LAK on r²SCAN geometries run on non-crystalline In–Ga–Zn oxide with [In]:[Ga]:[Zn] = 5:1:3, O atom (bonded to 2 In, 1 Ga and 1 Zn; 3.07 Å from the defect) at an O vacancy (charge 0; the missing O was bonded to 1 Ga and 2 Zn; nearest metals Ga at 1.6 Å, Zn at 1.7 Å, Zn at 1.7 Å, Zn at 3.0 Å and Zn at 3.2 Å) (remark: such values missed their lab check; a learned potential made the glass) finished: ¹⁷O quadrupolar coupling constant C_Q = 2.95 MHz
HSE06 on r²SCAN geometries run on amorphous In-Zn oxide (In:Zn = 2:1), O atom (bonded to 3 In and 1 Zn; 2.90 Å from the defect) at interstitial H (charge -1; as H on metal; nearest metals In at 1.9 Å, In at 1.9 Å, In at 3.0 Å, In at 3.1 Å and In at 3.4 Å) (remark: such values missed their lab check; a learned potential made the glass; the structure isn't a minimum in HSE06; usually not the lowest form at this charge) finished: ¹⁷O quadrupolar coupling constant C_Q = -0.94 MHz
LAK on r²SCAN geometries run on amorphous InGaO_x (In/Ga = 2/1), O atom (bonded to 3 In and 1 Ga at 1.87 to 2.33 Å), pristine structure from quench run 1 (remark: such values missed their lab check; a learned potential made the glass) finished: ¹⁷O quadrupolar coupling constant C_Q = 2.68 MHz
LAK on r²SCAN geometries run on amorphous In-Ga-Zn oxide (In:Ga:Zn = 1:3:2), O atom (bonded to 2 Ga and 1 Zn at 1.85 to 2.04 Å) (the higher in coupling of 2 such), defect-free, quenched sample 7 (remark: such values missed their lab check; a learned potential made the glass) finished: ¹⁷O quadrupolar coupling constant C_Q = 4.05 MHz
HSE06 on r²SCAN geometries run on non-crystalline In–Ga–Zn oxide with [In]:[Ga]:[Zn] = 2:1:1, O atom (bonded to 1 In and 3 Zn; to 1 In and 4 Zn without the defect; 3.08 Å from the defect) at an O vacancy holding one H (charge -1; as H on metal; the missing O was bonded to 2 In and 1 Ga; nearest metals In at 1.9 Å, Ga at 2.1 Å, In at 2.3 Å, Zn at 2.7 Å and Zn at 3.2 Å) (remark: such values missed their lab check; a learned potential made the glass; it may ionize in a larger cell; metals trap two of the electrons, and in HSE06 such forms are almost never as stable as charge +1) finished: ¹⁷O quadrupolar coupling constant C_Q = 1.80 MHz
LAK on r²SCAN geometries run on low-density a-InGaZnO₄ (ρ = 4.75 g/cm³), O atom (bonded to 1 In, 1 Ga and 1 Zn; 3.58 Å from the defect) at interstitial H (charge +1; as a hydroxyl; nearest metals In at 2.6 Å, In at 2.6 Å, Ga at 2.8 Å, Zn at 3.4 Å and In at 3.5 Å) (remark: such values missed their lab check; a learned potential made the glass) finished: ¹⁷O quadrupolar coupling constant C_Q = 5.51 MHz
HSE06 on r²SCAN geometries run on amorphous In-Zn oxide (In:Zn = 1:1), O atom (bonded to 2 In and 1 Zn at 2.01 to 2.24 Å), defect-free, quenched sample 1 (remark: such values missed their lab check; a learned potential made the glass) finished: ¹⁷O quadrupolar coupling constant C_Q = 1.64 MHz
HSE06 on r²SCAN geometries run on amorphous In-Ga-Zn oxide (In:Ga:Zn = 2:2:1), O atom (bonded to 2 In and 1 Ga; 3.31 Å from the defect) at interstitial H (charge -1; as H on metal; nearest metals Zn at 1.6 Å, In at 2.3 Å, In at 2.6 Å, Ga at 3.4 Å and In at 3.6 Å) (remark: such values missed their lab check; a learned potential made the glass; usually not the lowest form at this charge) finished: ¹⁷O quadrupolar coupling constant C_Q = 4.72 MHz
r2SCAN meta-GGA run on amorphous In₂O₃, O atom (bonded to 4 In at 2.13 to 2.29 Å), pristine structure from quench run 3 (remark: such values missed their lab check; a learned potential made the glass) finished: ¹⁷O quadrupolar coupling constant C_Q = -2.09 MHz, EFG asymmetry parameter η = 0.27
r2SCAN meta-GGA run on non-crystalline In–Ga–Zn oxide with [In]:[Ga]:[Zn] = 10:1:1, O atom (of a hydroxyl; neighbours In at 2.19 Å (which has 6 O), In at 2.19 Å (7 O), In at 2.40 Å (6 O); H at 0.971 Å; 0.97 Å from the defect) at interstitial H (charge -1; as a hydroxyl; nearest metals Ga at 2.4 Å, In at 2.4 Å, Zn at 2.6 Å, In at 2.8 Å and In at 3.1 Å) (remark: such values missed their lab check; a learned potential made the glass; metals trap two of the electrons, and in HSE06 such forms are almost never as stable as charge +1; includes a lasting rearrangement of the glass) finished: ¹⁷O quadrupolar coupling constant C_Q = -6.35 MHz, EFG asymmetry parameter η = 0.18
LAK on r²SCAN geometries run on amorphous Ga-Zn oxide (Ga:Zn = 1:2), O atom (bonded to 1 Ga and 3 Zn; 2.96 Å from the defect) at interstitial H (charge -1; as H on metal; nearest metals Zn at 1.7 Å, Zn at 1.7 Å, Zn at 2.8 Å, Ga at 2.8 Å and Zn at 3.1 Å) (remark: such values missed their lab check; a learned potential made the glass; usually not the lowest form at this charge) finished: ¹⁷O quadrupolar coupling constant C_Q = -2.01 MHz
r2SCAN meta-GGA run on non-crystalline In–Ga–Zn oxide with [In]:[Ga]:[Zn] = 1:2:1, O atom (neighbours Ga at 1.87 Å (which has 4 O), Ga at 2.07 Å (5 O), Zn at 2.20 Å (5 O), In at 2.21 Å (5 O); 3.01 Å from the defect) at interstitial H (charge -1; as H on metal; nearest metals Zn at 1.6 Å, In at 2.2 Å, Ga at 2.2 Å, Ga at 3.3 Å and Zn at 3.6 Å) (remark: such values missed their lab check; a learned potential made the glass; usually not the lowest form at this charge; includes a lasting rearrangement of the glass) finished: ¹⁷O quadrupolar coupling constant C_Q = 3.43 MHz, EFG asymmetry parameter η = 0.81
HSE06 on r²SCAN geometries run on amorphous InGaO_x (In/Ga = 1/1), O atom (bonded to 3 In and 1 Ga at 2.11 to 2.28 Å), pristine structure from quench run 4 (remark: such values missed their lab check; a learned potential made the glass) finished: ¹⁷O quadrupolar coupling constant C_Q = -2.53 MHz
HSE06 on r²SCAN geometries run on non-crystalline In–Ga–Zn oxide with [In]:[Ga]:[Zn] = 3:1:2, O atom (bonded to 2 In and 1 Ga; 3.53 Å from the defect) at an O vacancy holding two H (charge +2; as one H on metal and a hydroxyl; the missing O was bonded to 4 In; nearest metals In at 2.0 Å, In at 2.2 Å, In at 2.3 Å, In at 2.5 Å and Ga at 3.5 Å) (remark: such values missed their lab check; a learned potential made the glass; includes a lasting rearrangement of the glass) finished: ¹⁷O quadrupolar coupling constant C_Q = 5.42 MHz
HSE06 on r²SCAN geometries run on non-crystalline In–Ga–Zn oxide with [In]:[Ga]:[Zn] = 1:1:4, O atom (bonded to 3 Zn; to 4 Zn without the defect; 1.81 Å from the defect) at interstitial H (charge -1; as a hydroxyl; nearest metals Zn at 2.2 Å, Zn at 2.7 Å, In at 2.7 Å, Zn at 2.7 Å and Zn at 2.8 Å) (remark: such values missed their lab check; a learned potential made the glass; it may ionize in a larger cell; metals trap two of the electrons, and in HSE06 such forms are almost never as stable as charge +1) finished: ¹⁷O quadrupolar coupling constant C_Q = 3.92 MHz
r2SCAN meta-GGA run on amorphous InGaO_x (In/Ga = 1/2), O atom (bonded to 1 In and 3 Ga; 3.04 Å from the defect) at an O vacancy holding one H (charge -1; as H on metal; the missing O was bonded to 1 In and 3 Ga; nearest metals In at 2.0 Å, Ga at 2.1 Å, Ga at 2.2 Å, Ga at 2.4 Å and Ga at 3.2 Å) (remark: such values missed their lab check; a learned potential made the glass; metals trap two of the electrons, and in HSE06 such forms are almost never as stable as charge +1; the sign means little, as η is near 1) finished: ¹⁷O quadrupolar coupling constant C_Q = -1.87 MHz, EFG asymmetry parameter η = 0.90